{"compound": "epsilon-dititanium nitride", "space_group": "P42/mnm, tetragonal", "system": "-1.2% biaxial strain in the (110) plane", "method": "r2SCAN+rVV10", "D(E) averaged from about 0.2 eV below to about 0.2 eV above EF [states/eV per atom]": 0.443}
{"compound": "MgPt4PdSb", "space_group": "P4/mmm", "method": "HSEsol", "D(E) averaged from about 0.2 eV below to about 0.2 eV above EF [states/eV per atom]": 0.247}
{"compound": "rhombohedral Ca2Ni3Ga", "space_group": "R-3m, rhombohedral", "method": "DFT (PBEsol)", "D(E) averaged from about 0.2 eV below to about 0.2 eV above EF [states/eV per atom]": 0.520, "Hill-averaged shear modulus GH [GPa]": 40.33, "modulus of elasticity (Hill average) [GPa]": 105.8, "elastic stiffness c11 [GPa]": 165.2, "elastic stiffness c12 [GPa]": 51.92, "elastic stiffness c13 [GPa]": 61.44}
{"compound": "trigonal Co2PtNi3", "space_group": "P3m1, trigonal", "system": "-3.6% biaxial strain in the (0001) plane, other dimensions held", "method": "AM05", "D(E) averaged from about 0.2 eV below to about 0.2 eV above EF [states/eV per atom]": 1.131, "spin polarization near EF [%]": -68.34, "maximum local spin moment [μ_B]": 1.670}
{"compound": "tetragonal RhNi3Cu4", "space_group": "I4/mmm, tetragonal", "system": "at 10 GPa", "method": "DFT (r2SCAN)", "D(E) averaged from about 0.2 eV below to about 0.2 eV above EF [states/eV per atom]": 1.132, "spin polarization near EF [%]": -68.56, "maximum local spin moment [μ_B]": 0.664}
{"compound": "cubic Mo7Co", "space_group": "Im-3m, cubic", "method": "DFT (r2SCAN)", "D(E) averaged from about 0.2 eV below to about 0.2 eV above EF [states/eV per atom]": 0.676, "spin polarization near EF [%]": 22.70, "maximum local spin moment [μ_B]": 1.836}
{"compound": "tetragonal Sr2Au3AlGe4", "space_group": "P-4m2, tetragonal", "method": "MS-B86bl", "D(E) averaged from about 0.2 eV below to about 0.2 eV above EF [states/eV per atom]": 0.296}
{"compound": "Hf4MoN4", "space_group": "I4/m", "method": "hybrid DFT (HSE06)", "D(E) averaged from about 0.2 eV below to about 0.2 eV above EF [states/eV per atom]": 0.117}
{"compound": "rhombohedral MnPtS2", "space_group": "R-3m, rhombohedral", "method": "WC", "D(E) averaged from about 0.2 eV below to about 0.2 eV above EF [states/eV per atom]": 0.406, "average electron speed at the Fermi level [10⁵ m/s]": 4.304, "spin polarization near EF [%]": 35.02, "maximum local spin moment [μ_B]": 1.808}
{"compound": "tetragonal Zr3B2", "space_group": "P4/mbm, tetragonal", "method": "OFR2", "D(E) averaged from about 0.2 eV below to about 0.2 eV above EF [states/eV per atom]": 1.042}
{"compound": "trigonal BAl3AsSb3", "space_group": "P3m1, trigonal", "method": "hybrid DFT (HSE06)", "D(E) averaged from about 0.2 eV below to about 0.2 eV above EF [states/eV per atom]": 0.060}
{"compound": "monoclinic K2Na2CuPdS4", "space_group": "Cm, monoclinic", "method": "optB88-vdW", "D(E) averaged from about 0.2 eV below to about 0.2 eV above EF [states/eV per atom]": 0.266}
{"compound": "tetragonal WCo3Si5", "space_group": "I-4m2, tetragonal", "system": "+0.8% biaxial strain in the (001) plane", "method": "hybrid DFT (HSE06)", "D(E) averaged from about 0.2 eV below to about 0.2 eV above EF [states/eV per atom]": 0.199, "strain-induced change in total energy [meV per atom]": 1.933, "average of the two in-plane principal stresses (tension taken as positive) [GPa]": 2.559}
{"compound": "orthorhombic ReHfSe4", "space_group": "Cmmm, orthorhombic", "method": "r2SCAN+rVV10", "D(E) averaged from about 0.2 eV below to about 0.2 eV above EF [states/eV per atom]": 0.499, "spin polarization near EF [%]": -12.32, "maximum local spin moment [μ_B]": 1.476}
{"compound": "Sb6TeSe3", "space_group": "Pm", "method": "DFT (r2SCAN)", "D(E) averaged from about 0.2 eV below to about 0.2 eV above EF [states/eV per atom]": 0.404}
{"compound": "RhNi2Cu2Al5", "space_group": "P4mm", "system": "-0.5% biaxial strain in the (001) plane", "method": "AM05", "D(E) averaged from about 0.2 eV below to about 0.2 eV above EF [states/eV per atom]": 0.342}